Computed values

At the transition-state theory on HSE06-D3(BJ)//r²SCAN+rVV10 with a CCSD(T) cluster correction level, the reaction Si-H* + SiCl4 → Si-SiCl3* + HCl (ligand exchange on a hydrogen-ended surface) on Si(111):H (one H per top-layer Si) (1.15 nm² surface cell) (remark: not checked against measurements) shows a log10 of the rate of crossing the barrier in s⁻¹ (from the gas at 1 Torr, per free site, 100 °C) of -33.0, a log10 of the rate of crossing the barrier in s⁻¹ (from the gas at 1 Torr, per free site, 200 °C) of -25.5, a log10 of the rate of crossing the barrier in s⁻¹ (from the gas at 1 Torr, per free site, 300 °C) of -20.6, a log10 of the rate of crossing the barrier in s⁻¹ (from the gas at 1 Torr, per free site, 400 °C) of -17.2, a log10 of the rate constant of crossing the barrier in s⁻¹ (from the adsorbed state, 100 °C) of -26.2 and a log10 of the rate constant of crossing the barrier in s⁻¹ (from the adsorbed state, 200 °C) of -17.9. At the transition-state theory on rev-vdW-DF2//r²SCAN+rVV10 level, the reaction O-H* + ZrCl4 → O-ZrCl3* + HCl (first ligand exchange) on low-cristobalite SiO2(101) with 4.9 single silanol groups per square nanometre (surface cell area 1.63 nm²) (remark: r2SCAN+rVV10 missed its lab check on barriers; a lower path may exist; the saddle may be that of another motion) shows a log10 of the rate of crossing the barrier in s⁻¹ (from the gas at 1 Torr, per free site, 300 °C) of 4.3, a log10 of the rate of crossing the barrier in s⁻¹ (from the gas at 1 Torr, per free site, 400 °C) of 3.8, a log10 of the rate constant of crossing the barrier in s⁻¹ (from the adsorbed state, 100 °C) of 7.1, a log10 of the rate constant of crossing the barrier in s⁻¹ (from the adsorbed state, 200 °C) of 8.5, a log10 of the rate constant of crossing the barrier in s⁻¹ (from the adsorbed state, 300 °C) of 9.5 and a log10 of the rate constant of crossing the barrier in s⁻¹ (from the adsorbed state, 400 °C) of 10.2.